Calculated properties

At the PBEsol level, tetragonal Pb₃Ba₅ (I4/mcm) (r2SCAN-relaxed structure) (remark: the structure isn't fully relaxed) shows a mean Fermi velocity v_F of 3.16 ×10⁵ m/s.

At the r2SCAN level, cubic CuPt₇ (Fm-3m) (r2SCAN-relaxed structure) shows a mean Fermi velocity v_F of 5.54 ×10⁵ m/s.